Q: What does PBE give for Cr3B4 (space group Immm) (-1% biaxial strain in the (001) plane)?
A: The DOS near EF (about ±0.2 eV) is 0.637 states/eV per atom, the E_strained − E_unstrained is 3.219 meV atom⁻¹ and the average in-plane stress (tensile positive) is -6.589 GPa.

Task: estimate the vdW-DF2 result for NbPtSe₄ (space group No. 12).
Answer: DOS near EF (about ±0.2 eV) 0.638 states/eV per atom

Q: What does LDA give for ScNbSi2 (space group Pmc21) (-1.5% biaxial strain in the (001) plane, other dimensions held)?
A: The DOS near EF (about ±0.2 eV) is 0.258 states/eV per atom.

Task: estimate the PBEsol result for RuMoN₂ (space group No. 166) (6 GPa).
Answer: DOS near EF (about ±0.2 eV) 0.657 states/eV per atom and average band velocity magnitude at EF 4.846 10⁵ m/s

Task: estimate the LAK result for LuScMn₂O₆ (space group No. 164).
Answer: DOS near EF (about ±0.2 eV) 0.051 states/eV per atom, spin polarisation of the electronic states near the Fermi level 100 % and largest atomic spin magnetic moment 3.741 μB

Q: What does LDA give for RhCo (space group No. 221) (remark: not the ground state)?
A: The DOS near EF (about ±0.2 eV) is 2.137 states/eV per atom, the average band velocity magnitude at EF is 2.626 10⁵ m/s, the spin polarisation of the electronic states near the Fermi level is -26.70 %, the largest atomic spin magnetic moment is 1.547 μB and the ΔE (vs. Cmmm phase) is -48.96 meV atom⁻¹.

Task: estimate the PBE+U+D3(BJ) result for Cu2CdSnO4 (space group P-3m1) (at 4 GPa).
Answer: DOS near EF (about ±0.2 eV) 0.523 states/eV per atom and largest atomic spin magnetic moment 0.003 μB

Task: estimate the PBE result for CuPt₇ (space group No. 225) (remark: doubtful).
Answer: DOS near EF (about ±0.2 eV) 1.180 states/eV per atom

Task: estimate the rev-vdW-DF2 result for SnSi₂C₃ (space group No. 156).
Answer: DOS near EF (about ±0.2 eV) 0.311 states/eV per atom

Task: estimate the PW91 result for MgCuBi (space group F-43m) (on the lattice of MgNiBi).
Answer: DOS near EF (about ±0.2 eV) 0.167 states/eV per atom and average band velocity magnitude at EF 8.057 10⁵ m/s

Task: estimate the PBEsol result for LaNi₂ (space group No. 191) (constrained to the LaAg₂ lattice).
Answer: DOS near EF (about ±0.2 eV) 1.369 states/eV per atom, average band velocity magnitude at EF 1.780 10⁵ m/s, spin polarisation of the electronic states near the Fermi level -35.17 % and largest atomic spin magnetic moment 0.189 μB

Task: estimate the PBEsol result for gamma-TiAl (space group P4/mmm) (-2.4% biaxial strain in the (100) plane).
Answer: DOS near EF (about ±0.2 eV) 0.868 states/eV per atom, average band velocity magnitude at EF 3.833 10⁵ m/s, E_strained − E_unstrained 13.69 meV atom⁻¹ and average in-plane stress (tensile positive) -5.265 GPa